Computed values

- RbFeO6I (P312): hybrid DFT (HSE06) c-axis lattice parameter 6.423 Å, ρ_calc 4.340 g/cm³, average nearest-neighbor distance ⟨d_NN⟩ 1.988 Å, shortest Fe–neighbor distance in the first coordination shell 1.881 Å, d_max from Fe to its first coordination shell 1.881 Å
- barium strontium ruthenium oxide (BaSrRu2O6) (Imm2, no. 44): hybrid DFT (HSE06) largest local spin magnetic moment μ_spin 1.432 Bohr magnetons
- MoRuCoAl (Pmmm), on the lattice of TaRuCoAl: DFT (LDA) density of electronic states g(E) within roughly 0.2 eV on either side of the Fermi level 0.759 states/eV per atom, ⟨v_F⟩ 3.366 10⁵ m/s, spin polarization near the Fermi level 28.52 %, largest local spin magnetic moment μ_spin 1.128 Bohr magnetons, MAE (positive for easy axis) 0.082 meV per atom, K_u 0.993 MJ/m³
- MoCo4Pt intermetallic (F-43m, no. 216), +2% isotropic strain within the (001) plane: DFT (PBEsol) average volume per atom 11.9 Å³/atom
- Zr3V3Ir2 (Pmm2): DFT (PBEsol) average volume per atom 16.2 Å³/atom
- ordered TiS1.5Te0.5 (P3m1, no. 156), 6 GPa: LDA (VWN) density of electronic states g(E) within roughly 0.2 eV on either side of the Fermi level 0.360 states/eV per atom
- barium lead oxide (BaPbO2) (P4/mmm, no. 123), fixed BaCaO2 cell: DFT (LDA) stiffness matrix element C33 258.8 GPa, stiffness matrix element C44 29.91 GPa, VRH Poisson's ratio 0.347, polycrystalline longitudinal sound velocity 4.633 km/s, transverse wave speed c_T in a polycrystalline solid 2.244 km/s, elastic Debye temperature θ_D 291.6 K
- LaCoSb (I41md): DFT (LDA) theoretical E_g 0.00 eV